First-principles data

According to r2SCAN+rVV10, the etch step (*O)Si(OH)3 + H2O(g) → *OH + Si(OH)4(g) (H2O breaking the last Si-O back bond; once the site has reacted with 2 H2O) on α-cristobalite SiO2(101) with 4.9 single silanols per nm² (1.63 nm² cell) has a Si-O distance at the transition state (a bond that the reaction forms) of 1.78 Å, a O-H distance at the transition state (a bond that the reaction forms) of 1.45 Å, a scissile O–H bond length in the transition structure of 1.05 Å, a scissile Si–O bond length in the transition structure of 2.18 Å and a transition-state imaginary frequency ν‡ (lower limit) of 344 cm⁻¹.